{"formula": "fcc Cu", "case": "biaxially strained by +2% in the (001) plane, cell otherwise fixed", "xc": "PBEsol", "density of electronic states g(E) within roughly 0.2 eV on either side of the Fermi level [states/eV per atom]": 0.305, "mean magnitude of the group velocity on the Fermi surface [10⁵ m/s]": 10.75}
{"formula": "GaAuHf", "sg": "P-6m2", "case": "biaxially strained by +4.5% in the (0001) plane, cell otherwise fixed", "xc": "PBE", "density of electronic states g(E) within roughly 0.2 eV on either side of the Fermi level [states/eV per atom]": 0.495, "energy relative to the unstrained structure [meV per atom]": 69.71, "direction-averaged in-plane stress σip (positive for tension) [GPa]": 12.07}